{"compound": "moly disilicide", "space_group": "I4/mmm, No. 139", "system": "free-standing 1.81 nm thick (110) film, 8-layer slab", "method": "PBEsol on rescaled r2SCAN geometries", "density of states at the Fermi level [states/(eV atom)]": 0.363}
{"compound": "wolfram", "space_group": "Im3̄m, No. 229", "system": "free-standing 2.92 nm thick (110) film, 13-layer slab", "method": "PBEsol on rescaled r2SCAN geometries", "density of states at the Fermi level [states/(eV atom)]": 0.546}
{"compound": "TaP", "space_group": "I41md", "system": "free-standing 0.65 nm diameter [110] nanowire, 10 atoms per repeat, as Ta5P5", "method": "PBEsol + non-self-consistent spin-orbit coupling on rescaled r2SCAN geometries", "remark": "partly reconstructed from the ideal cut", "density of states at the Fermi level [states/(eV atom)]": 0.554}
{"compound": "tungsten silicide", "space_group": "I4/mmm, No. 139", "system": "antisite disorder, degree of long-range order η = 0.76, 1 for perfect order, 0 for a random alloy", "method": "LDA on PBEsol geometries", "density of states at the Fermi level [states/(eV atom)]": 0.30, "energy above the perfect crystal [eV/atom]": 0.287}
{"compound": "hafnium monosilicide", "space_group": "Pnma, No. 62", "system": "randomly placed Hf vacancies, 6.2 defects per 100 lattice sites, i.e. 12% of the Hf sublattice", "method": "DFT (PBEsol)", "density of states at the Fermi level [states/(eV atom)]": 0.40}
{"compound": "IrAl", "space_group": "Pm3̄m, No. 221", "system": "free-standing 1.12 nm thick (111) film, 13 atomic planes thick, aluminum outermost on each side", "method": "r2SCAN meta-GGA", "density of states at the Fermi level [states/(eV atom)]": 0.277}
{"compound": "ruthenium monoaluminide", "space_group": "Pm3̄m, No. 221", "system": "free-standing 0.78 nm thick (111) film, 9-atomic-layer slab, Al termination on both surfaces, ordered O overlayer adsorbed on the upper one at a coverage of 6.5 atoms/nm²", "method": "RPBE on rescaled r2SCAN geometries", "density of states at the Fermi level (per atom of the conductor) [states/(eV atom)]": 0.560}
{"compound": "molybdenum monophosphide", "space_group": "P6̄m2, No. 187", "system": "free-standing 0.96 nm diameter [0001] nanowire, 16-atom Mo₈P₈ repeat unit", "method": "RPBE on rescaled r2SCAN geometries", "remark": "functionals differ widely on its moments", "density of states at the Fermi level [states/(eV atom)]": 0.776}
{"compound": "zirconium trialuminide", "space_group": "I4/mmm, No. 139", "system": "randomly placed Zr atoms on Al sites, D0₂₃-type, 12.0 in every 100 lattice sites, corresponding to 16% of the aluminum sites", "method": "LDA on PBEsol geometries", "density of states at the Fermi level [states/(eV atom)]": 0.54}
{"compound": "PtAl", "space_group": "P2₁3, No. 198", "system": "free-standing 0.46 nm diameter [110] nanowire, 8-atom Al₄Pt₄ repeat unit", "method": "r2SCAN meta-GGA", "remark": "partly reconstructed from the ideal cut", "density of states at the Fermi level (broadened, with the Fermi level inside its gap) [states/(eV atom)]": 0.0042}
{"compound": "osmium", "space_group": "P6₃/mmc, No. 194", "system": "free-standing 3.09 nm thick (10-10) film, slab of 26 atomic layers cleaved to leave Os 0.79 Å above the underlying plane on each face", "method": "RPBE on rescaled r2SCAN geometries", "remark": "functionals differ widely on its moments", "density of states at the Fermi level [states/(eV atom)]": 0.743}
{"compound": "nickel monoaluminide", "space_group": "Pm3̄m, No. 221", "system": "free-standing 0.41 nm thick (111) film, 5 atomic planes thick, aluminum outermost on each side", "method": "r2SCAN meta-GGA", "density of states at the Fermi level [states/(eV atom)]": 0.326}
{"compound": "metallic silver", "space_group": "Fm3̄m, No. 225", "system": "free-standing 0.98 nm diameter [111] nanowire, 31 atoms per unit cell", "method": "RPBE on rescaled r2SCAN geometries", "density of states at the Fermi level [states/(eV atom)]": 0.383}
{"compound": "titanium monoaluminide", "space_group": "P4/mmm, No. 123", "system": "free-standing 0.47 nm diameter [110] nanowire, indices of the four-atom cell, 3 atoms per repeat, as Al2Ti", "method": "r2SCAN meta-GGA", "remark": "the relaxation wasn't fully converged; magnetic here, unlike the bulk, perhaps spuriously; another spin state competes", "density of states at the Fermi level [states/(eV atom)]": 0.948}
{"compound": "NiSi", "space_group": "Pnma", "system": "free-standing 0.77 nm thick (100) film, 12 atomic layers, both faces Si-terminated and cut 0.87 Å above the next Ni layer, with 5.4 H atoms/nm² adsorbed in an ordered layer on the top face", "method": "PBEsol on rescaled r2SCAN geometries", "density of states at the Fermi level (per atom of the conductor) [states/(eV atom)]": 0.735}
{"compound": "cobalt disilicide", "space_group": "Fm3̄m, No. 225", "system": "free-standing 3.07 nm thick (111) film, atomic layers: 30, termination: Si on Co (both surfaces), as-cut outer layer spacing: 0.77 Å", "method": "RPBE on rescaled r2SCAN geometries", "density of states at the Fermi level [states/(eV atom)]": 0.441}
{"compound": "Al8Mo3", "space_group": "C2/m", "system": "randomly placed Al atoms on Mo sites, 6.1 per 100 lattice sites, or 22% of the Mo sites", "method": "LDA on PBEsol geometries", "density of states at the Fermi level [states/(eV atom)]": 0.32}
{"compound": "Pd2Si", "space_group": "P-62m", "system": "randomly placed Si atoms on Pd sites, 3.2 per 100 lattice sites, or 5% of the Pd sites", "method": "DFT (PBEsol)", "remark": "a cell changed shape, which a film might not allow", "density of states at the Fermi level [states/(eV atom)]": 0.19}
{"compound": "ditungsten nitride", "space_group": "I4₁/amd, No. 141", "system": "randomly placed Si atoms on W sites, 6.2 defects per 100 lattice sites, i.e. 9% of the W sublattice", "method": "DFT (PBEsol)", "remark": "many defects may have changed form on relaxing", "density of states at the Fermi level [states/(eV atom)]": 0.45}
{"compound": "iridium", "space_group": "Fm3̄m, No. 225", "system": "free-standing 1.73 nm thick (100) film, 9-layer slab", "method": "PBEsol on rescaled r2SCAN geometries", "density of states at the Fermi level [states/(eV atom)]": 0.898}
{"compound": "NbSi2", "space_group": "P6222", "system": "randomly placed Si vacancies, 3.2 per 100 lattice sites, or 5% of the Si sites", "method": "r2SCAN on PBEsol geometries", "density of states at the Fermi level [states/(eV atom)]": 0.33}
{"compound": "titanium disilicide", "space_group": "Cmcm, No. 63", "system": "randomly placed Ti atoms on Si sites, 12.1 defects per 100 lattice sites, i.e. 18% of the Si sublattice", "method": "r2SCAN on PBEsol geometries", "remark": "a cell changed shape, which a film might not allow", "density of states at the Fermi level [states/(eV atom)]": 0.50}
{"compound": "NiSi2", "space_group": "Fm-3m", "system": "free-standing 1.21 nm diameter [100] nanowire, 48 atoms per repeat, as Ni16Si32", "method": "r2SCAN meta-GGA", "density of states at the Fermi level [states/(eV atom)]": 0.272}
{"compound": "Al₃Ni", "space_group": "Pnma, No. 62", "system": "antisite disorder, degree of long-range order η = 0.00, 1 for perfect order, 0 for a random alloy", "method": "DFT (PBEsol)", "remark": "the lattice partly rebuilt itself on relaxing; a cell changed shape, which a film might not allow", "density of states at the Fermi level [states/(eV atom)]": 0.34, "energy above the perfect crystal [eV/atom]": 0.158}
{"compound": "platinum", "space_group": "Fm3̄m, No. 225", "system": "free-standing 1.26 nm diameter [110] nanowire, 23 atoms per unit cell", "method": "DFT (PBEsol)", "density of states at the Fermi level [states/(eV atom)]": 1.59}
{"compound": "Mo₃Al", "space_group": "Pm3̄n, No. 223", "system": "randomly placed Al atoms on Mo sites, 3.1 defects per 100 lattice sites, i.e. 4% of the Mo sublattice", "method": "LDA on PBEsol geometries", "density of states at the Fermi level [states/(eV atom)]": 0.45}
{"compound": "Ni3Si", "space_group": "Pm-3m", "system": "randomly placed Si atoms on Ni sites, 5.8 per 100 lattice sites, or 8% of the Ni sites", "method": "r2SCAN on PBEsol geometries", "density of states at the Fermi level [states/(eV atom)]": 0.60}
{"compound": "CuAl", "space_group": "C2/m, No. 12", "system": "randomly placed Al vacancies, 6.0 defects per 100 lattice sites, i.e. 12% of the Al sublattice", "method": "r2SCAN on PBEsol geometries", "density of states at the Fermi level [states/(eV atom)]": 0.25}
{"compound": "titanium monosilicide", "space_group": "Pnma, No. 62", "system": "free-standing 1.25 nm thick (001) film, thickness 20 atomic layers, two mixed Si/Ti surfaces, each cut 1.13 Å above the underlying Si/Ti layer", "method": "r2SCAN meta-GGA", "density of states at the Fermi level [states/(eV atom)]": 0.620}
{"compound": "elemental tantalum", "space_group": "Im3̄m, No. 229", "system": "free-standing 0.48 nm thick (111) film, 5-layer slab", "method": "r2SCAN meta-GGA", "remark": "magnetic here, unlike the bulk, perhaps spuriously; functionals differ widely on its moments", "density of states at the Fermi level [states/(eV atom)]": 0.722}
{"compound": "scandium trialuminide", "space_group": "Pm3̄m, No. 221", "system": "free-standing 0.72 nm thick (110) film, 5-atomic-layer slab, Al termination on both surfaces, ordered N overlayer adsorbed on the upper one at a coverage of 4.2 atoms/nm²", "method": "r2SCAN meta-GGA", "density of states at the Fermi level (per atom of the conductor) [states/(eV atom)]": 0.584}
{"compound": "zirconium(III) nitride", "space_group": "Fm3̄m, No. 225", "system": "free-standing 1.37 nm thick (100) film, 6-layer slab", "method": "PBEsol on rescaled r2SCAN geometries", "density of states at the Fermi level [states/(eV atom)]": 0.269}